GGA-PBEsol gives a stack of monoclinic HfO2(010) between W(110) electrodes with 5.6 more O per nm² (IF2) (remark: one small model of the interface; the same calculation in HSE06 failed its lab check on electron barriers) a hole Schottky barrier height at the metal/oxide interface of 2.76 eV. r²SCAN gives an In atom (bonded to 5 O; to 6 O without the defect; 2.45 Å from the defect) at an O vacancy holding one H (charge +1; as H on metal; the missing O was bonded to 1 In, 1 Ga and 1 Zn; nearest metals Zn at 2.0 Å, Ga at 2.0 Å, In at 2.5 Å, Ga at 2.7 Å and Ga at 3.1 Å) in InGaZnO4 in the amorphous state (remark: not checked against measurements; a learned potential made the glass; without the cell's charged background, about 0.2 eV higher per unit of positive charge; with the core hole its sign may differ) an initial-state In 1s core-level binding energy shift relative to the In average in the defect-free film of 0.45 eV and an initial-state In 1s core-level binding energy shift relative to the same atom in the defect-free structure of 0.41 eV. detailed balance with unit sticking on optB88-vdW//rev-vdW-DF2 gives SiCl3N(CH3)2/ScSi(010) (Sc/Si-terminated, axis convention c < a < b) (remark: the same calculation in rev-vdW-DF2 missed its lab check on binding energies; some starts fell apart, so it may be short-lived) a log10(k_des/s⁻¹) at 200 °C of 5.5, a log10(k_des/s⁻¹) at 300 °C of 7.5 and a log10(k_des/s⁻¹) at 400 °C of 8.8. B2GP-PLYP-D3(BJ)//ωB97X-D3(BJ) predicts that the electron-induced heterolytic dissociation Ni(CO)(PF3) → Ni(PF3)⁻ + CO⁺ in the gas phase (remark: not checked against measurements) has a thermochemical threshold at 0 K of 15.10 eV. HSE06 on r2SCAN geometries predicts that an O vacancy (charge +1; the missing O was bonded to 2 In and 2 Zn; nearest metals Zn at 1.9 Å, In at 2.0 Å, In at 2.1 Å, Zn at 2.3 Å and Zn at 3.1 Å) in amorphous oxide of In and Zn in the atomic ratio 1:1 (remark: not checked against measurements; a learned potential made the glass; it may ionize in a larger cell; this form is never the stable one in HSE06) has an RMS field spread σB of the whole In, Ga and H EPR hyperfine pattern about its center of gravity of 137.1 mT, a square root of the second central moment of the full EPR spectrum due to In, Ga and H hyperfine interactions without the nucleus contributing most of 50.1 mT and a normalized participation ratio of the spin density (~160-atom cell) of 0.087. HSE06-D3//r2SCAN+rVV10 gives SiMe3Cl adsorbed on hydroxylated bixbyite Y2O3(111), with 3.1 bridging OH per nm² (coverage 0.52 per nm², reacted: split into SiC3H9 (on O) and Cl (on Y), 1 Si-Cl bond opened) (remark: not checked against measurements; other products may be lower) a ΔE_ads, reactive, from the gas phase (exothermic < 0) of -3.34 eV. r²SCAN predicts that ThCr2Si2-type LaIr2Si2 (r2SCAN-relaxed structure) has a Sharvin conductance per unit area through the (001) plane of 0.529 ×10¹⁵ S/m², a Sharvin conductance per unit area through the (100) plane of 0.314 ×10¹⁵ S/m², a Sharvin conductance per unit area through the (110) plane of 0.303 ×10¹⁵ S/m², a Sharvin conductance per unit area through the (101) plane of 0.359 ×10¹⁵ S/m² and a Sharvin conductance per unit area through the (111) plane of 0.334 ×10¹⁵ S/m². CCSD(T)//ωB97X-D3(BJ) gives the gas-phase DI channel e⁻ + CF3I → 2e⁻ + CF3⁺ + I a thermochemical threshold at 0 K of 11.28 eV.